First-principles data

Within r2SCAN meta-GGA, the (001) monoclinic ZnSb2 surface (#14) (12.9 Å slab) is found to have an ionization potential (IP) of 5.01 eV. Within HSE06@PBE, pyrite-type MgTe2 is found to have a computed smallest valence-to-conduction band gap at the same k-point of 1.827 eV.